the IrPtGeSi(010) surface (space group Pmn2$_1$) (t$_{film}$ = 11.0 Å) was studied in DFT (PBEsol), where its γ$_{surf}$ equals 2.2 J/m2. Within MACE-MPA-0 (machine-learned potential), the In$_2$AlSb$_3$(11$\bar{2}$0) surface (space group P3m1) (t$_{film}$ = 6.8 Å) is found to have a γ$_{surf}$ of 0.4 J/m2. Within r2SCAN+D4, the zinc-blende CdSe(110) surface (space group F$\bar{4}$3m) (t$_{film}$ = 11.0 Å) (remark: doubtful: it includes the strain energy of another functional's geometry) is found to have a γ$_{surf}$ of 0.4 J/m2. the Ti$_3$AlN$_4$(11$\bar{2}$0) surface (space group P3m1) (t$_{film}$ = 4.8 Å) was studied in rev-vdW-DF2 (remark: doubtful: it includes the strain energy of another functional's geometry), where its γ$_{surf}$ equals 1.8 J/m2. Within SevenNet-0 (machine-learned potential), the γ-TiCu(001) surface (space group P4/nmm) (t$_{film}$ = 11.8 Å) is found to have a γ$_{surf}$ of 2.1 J/m2. the ZrAlN$_2$(10$\bar{1}$0) surface (space group P$\bar{3}$m1) (t$_{film}$ = 7.8 Å) was studied in DFT (PBE), where its γ$_{surf}$ equals 1.7 J/m2. The (100) surface of TiAg (space group P4/nmm) (5.7 Å film) was studied in DFT (r2SCAN), where its γ$_{surf}$ equals 1.8 J/m2. Within DFT (PBE), the PbGeSSe(100) surface (space group Pmn2$_1$) (t$_{film}$ = 8.0 Å) is found to have a γ$_{surf}$ of 0.2 J/m2. Within EAM (force field), the Ni$_2$Cu$_5$(100) surface (space group C2/m) (t$_{film}$ = 11.9 Å) is found to have a γ$_{surf}$ of 2.5 J/m2. As measured, Sn (I41/amd) has a mean surface energy of 0.69 J/m². Within DFT (LDA), the (110) surface of beta-Sn (space group I41/amd) (4.1 Å film) (remark: doubtful: it includes the strain energy of another functional's geometry) is found to have a γ$_{surf}$ of 0.6 J/m2. the ZnCdO$_2$(110) surface (space group P4/mmm) (t$_{film}$ = 9.2 Å) was studied in MACE-MPA-0 (machine-learned potential), where its γ$_{surf}$ equals 0.4 J/m2. Within PET-OMat-S (machine-learned potential), the MnPtSb(110) surface (space group F$\bar{4}$3m) (t$_{film}$ = 6.5 Å) is found to have a γ$_{surf}$ of 1.0 J/m2.